{"compound": "α-cristobalite SiO2(101) with 4.9 single silanols per nm²", "system": "etch step (*O)2(*S)SiF + HF(g) + HF(g) → (*O)2SiF2 + *SH + HF(g) (HF breaking the Si-S back bond, with a second HF as the proton's relay; S in place of one of the site's O neighbours), 1.63 nm² cell", "method": "transition-state theory on HSE06-D3(BJ)//r²SCAN+rVV10 with a ωB97M-V cluster correction", "remark": "r2SCAN+rVV10 missed its lab check on barriers", "common logarithm of the rate coefficient in s⁻¹ for crossing the barrier from the adsorbed state at 25 °C": -12.8, "common logarithm of the rate coefficient in s⁻¹ for crossing the barrier from the adsorbed state at 250 °C": -2.5, "common logarithm of the rate coefficient in s⁻¹ for crossing the barrier from the adsorbed state at 600 °C": 3.1}
{"compound": "otherwise H-covered Si(001)-2×1", "system": "reaction SiH2CH3* + H* → SiH2* + CH4(g) (elimination from an adsorbed fragment; the group's CH3 leaves with the other site's H) at the two atoms of one dimer (Si-SiH2CH3 and Si-H), 2.36 nm² cell", "method": "transition-state theory on r²SCAN+rVV10", "remark": "not checked against measurements; may be too high, as the path was followed without spin", "log10 of the rate coefficient for crossing the barrier, in s⁻¹, at 400 °C": -8.4, "log10 of the rate coefficient for crossing the barrier, in s⁻¹, at 600 °C": -3.5, "log10 of the rate coefficient for crossing the barrier, in s⁻¹, at 800 °C": -0.5, "log10 of the rate coefficient for crossing the barrier, in s⁻¹, at 1000 °C": 1.7}